With DFT (r2SCAN), we obtain for CaIn6Y [P4/mmm, No. 123] a formation enthalpy of -0.47 eV/atom.

With hybrid DFT (HSE06), we obtain for Ag2Cr2Se6Ti [P-31m, No. 162] a calculated minimum direct energy gap of 1.16 eV.